First-principles data

zincite (ZnO), Sn(Zn)–v(Zn) center, charge +2, spin 1, about Cs symmetry, nucleus: Zn with 4 O at 1.97 to 1.98 Å, 3.55 Å from the atom with the most spin, mean of 2 alike | DD-PBE0 on HSE06 geometries (remark: the isotropic part lacks core polarization) | ⁶⁷Zn isotropic hyperfine interaction A_iso: -1.01 MHz | axial component (A∥ − A_iso)/2 of the ⁶⁷Zn hyperfine tensor: 0.07 MHz
monoclinic InGaZnO4 (P2/m), W(In)–v(Ga) center, Ga and Zn ordered in rows, charge +1, spin 1/2, on the In site with 6 O at a mean 2.19 Å, about C1 symmetry, nucleus: Zn with 4 O at 1.94 to 2.00 Å, 1.97 Å from the atom with the most spin | PBEsol on HSE06 geometries (remark: not fully relaxed; the isotropic part lacks core polarization) | ⁶⁷Zn isotropic hyperfine interaction A_iso: -14.7 MHz | axial component (A∥ − A_iso)/2 of the ⁶⁷Zn hyperfine tensor: -2.52 MHz